First-principles data

We ran rev-vdW-DF2 on NH2 on Rh(111) with 4.0 preadsorbed C atoms per nm² (1.01 nm² cell) and found that its d(N_ads–Rh_surf), shortest is 2.06 angstrom and its longest N-H bond length in the adsorbate is 1.03 angstrom.